GGA-PBEsol gives Ga2AsBi (R3m) (on the lattice of Ga2AsSb) a density of states within about 0.2 eV of the Fermi level of 0.098 states/eV per atom.

rVV10 gives PtNi3Ge2Si2 (P4mm, No. 99) a density of states within about 0.2 eV of the Fermi level of 0.329 states/eV per atom.

r2SCAN meta-GGA gives NbTa5IrPt (Pmm2) a density of states within about 0.2 eV of the Fermi level of 0.697 states/eV per atom.

r2SCAN meta-GGA predicts that Nb (Im-3m) (+2% biaxial strain in the (001) plane) has a density of states within about 0.2 eV of the Fermi level of 1.491 states/eV per atom, a mean Fermi velocity of 5.558 10⁵ m/s and a mean in-plane stress, positive in tension of 4.099 GPa.

GGA-PBEsol predicts that Ru6Ge2Si (P-6) (+1% biaxial strain in the (0001) plane, other dimensions held) has a density of states within about 0.2 eV of the Fermi level of 0.819 states/eV per atom, an energy relative to the unstrained cell of 4.721 meV/atom and a mean in-plane stress, positive in tension of 5.392 GPa.

As measured, Pt (Fm-3m) has a plasma energy of 5.15 eV (fcc, optical). GGA-PBEsol predicts that Pt (Fm-3m) has a density of states within about 0.2 eV of the Fermi level of 1.767 states/eV per atom, a mean Fermi velocity of 4.371 10⁵ m/s, a Drude plasma energy (mean over directions) of 8.878 eV and a resistivity times mean free path, ρλ (mean over directions) of 3.451 10⁻¹⁶ Ω m².

WC gives TaMnNiAl (F-43m, No. 216) a density of states within about 0.2 eV of the Fermi level of 0.747 states/eV per atom and a mean Fermi velocity of 2.984 10⁵ m/s.

DFT-LDA predicts that WPtS4 (P2/m, No. 10) has a density of states within about 0.2 eV of the Fermi level of 0.464 states/eV per atom.

GGA-PBE predicts that Fe2Co7Ni (P3m1, No. 156) ((0001) biaxial strain, ε = +1.5%) has a density of states within about 0.2 eV of the Fermi level of 1.051 states/eV per atom, a spin polarisation near the Fermi level of -66.90 %, a largest spin moment on one atom of 2.443 μB, an energy relative to the unstrained cell of 6.199 meV/atom and a mean in-plane stress, positive in tension of 5.869 GPa.

PBE+D3(BJ) predicts that MoReTe4 (P-6m2) has a density of states within about 0.2 eV of the Fermi level of 0.576 states/eV per atom, a spin polarisation near the Fermi level of 22.08 % and a largest spin moment on one atom of 0.456 μB.

DFT-LDA gives LiPdGa2 (Fm-3m) (at 15 GPa) a density of states within about 0.2 eV of the Fermi level of 0.215 states/eV per atom and a mean Fermi velocity of 10.73 10⁵ m/s.

DFT-LDA gives BiSbTe3 (C2/m, No. 12) (remark: doubtful) a density of states within about 0.2 eV of the Fermi level of 0.067 states/eV per atom.